DFT results

ordered Ba0.5Sr0.5Hf0.5Ti0.5O3 in Pmmm, orthorhombic, ε_biax = -0.5% in the (001) plane / PET-MAD-S 1.6+D3(BJ) (machine-learned potential) / E(ε) − E(0) 0.730 meV atom⁻¹ / mean in-plane stress σ∥ (positive = tensile) -1.799 GPa
ZrPbBr6, isolated sheet, biaxial strain ε∥ = +3% / PET-OMAD-S (machine-learned potential) / E(ε) − E(0) 4.924 meV atom⁻¹ / avg. in-plane σ2D (tension > 0) 0.459 N/m
Hf2LaNaO6 in I-42m, tetragonal, ε = +2% along [001], all other strain components zero / SevenNet-l3i5 (machine-learned potential) / E(ε) − E(0) 5.491 meV atom⁻¹ / uniaxial stress (tension positive) 6.275 GPa
Si3Ge2Sn in Imm2, orthorhombic, ε_biax = -2.4% in the (001) plane / GFN1-xTB (tight binding) / E(ε) − E(0) 9.361 meV atom⁻¹ / mean in-plane stress σ∥ (positive = tensile) -2.603 GPa
ordered ZnS0.8Se0.2 in R3m, rhombohedral, [1-100] axis strained uniaxially by +1% / PET-OMat-S (machine-learned potential) / E(ε) − E(0) 0.588 meV atom⁻¹ / uniaxial stress (tension positive) 0.892 GPa
PtIrGe2 in Pmc21, +1.6% biaxial strain in the (001) plane, other dimensions held / PET-OMat-S (machine-learned potential) / E(ε) − E(0) 7.800 meV atom⁻¹ / mean in-plane stress σ∥ (positive = tensile) 4.511 GPa
WTaN2 in Pmm2, orthorhombic, ε_biax = +1% in the (010) plane / MACE-MPA-0 (machine-learned potential) / E(ε) − E(0) 4.449 meV atom⁻¹ / mean in-plane stress σ∥ (positive = tensile) 6.813 GPa
ordered Mg0.5Zn0.5O in Cm, monoclinic, [100] axis strained uniaxially by +2% / rigid-ion Morse (force field) / E(ε) − E(0) 1.329 meV atom⁻¹ / uniaxial stress (tension positive) 1.814 GPa
MoNbN2 in P-6m2, -1.6% uniaxial strain along [0001] / PET-OMat-S (machine-learned potential) / E(ε) − E(0) 3.495 meV atom⁻¹ / uniaxial stress (tension positive) -6.744 GPa
SnSiO4 in Pc, +2% biaxial strain in the (001) plane, other dimensions held / rigid-ion Morse (force field) (remark: doubtful: it relaxed to a cell whose proportions differ from the given one's by over 8%) / E(ε) − E(0) 11.26 meV atom⁻¹ / mean in-plane stress σ∥ (positive = tensile) 5.236 GPa
Zn4CdMgS6 in R3m, rhombohedral, ε_biax = +1% in the (11-20) plane / MACE-MPA-0 (machine-learned potential) / E(ε) − E(0) 1.491 meV atom⁻¹ / mean in-plane stress σ∥ (positive = tensile) 1.103 GPa
ordered Hg0.25Cd0.75S0.5Se0.5 in P3m1, trigonal, +3% (0001) biaxial strain, out-of-plane dimension fixed / PBE / E(ε) − E(0) 16.47 meV atom⁻¹ / mean in-plane stress σ∥ (positive = tensile) 2.902 GPa
ordered Hf0.4Ti0.6C in R-3m, rhombohedral, +1% (0001) biaxial strain, out-of-plane dimension fixed / PET-MAD-S 1.6 (machine-learned potential) / E(ε) − E(0) 3.957 meV atom⁻¹ / mean in-plane stress σ∥ (positive = tensile) 5.588 GPa
BiSbSe3, isolated sheet, uniaxial strain of +1% parallel to the shortest primitive vector / PBE / E(ε) − E(0) 0.538 meV atom⁻¹ / uniaxial stress as force per unit width (positive for tension) 0.605 N/m
YScTa2O8 in C2, +4.5% shear strain between [100] and [010] / LDA / E(ε) − E(0) 4.812 meV atom⁻¹ / τ 3.056 GPa
ordered YTa0.5Nb0.5O4 in C2, monoclinic, [010] axis strained uniaxially by +1.5% / r2SCAN / E(ε) − E(0) 1.711 meV atom⁻¹ / uniaxial stress (tension positive) 3.021 GPa